Computed values

When the Co-doped Σ3 (112)[1-10] symmetric tilt grain boundary of fcc Ir (number of solute atoms per unit GB area = 1.38 nm⁻²) is calculated with r²SCAN (remark: this method missed its lab check), the segregation energy from its most stable site in bulk Ir (negative if bound) (most stable site) is -0.10 eV.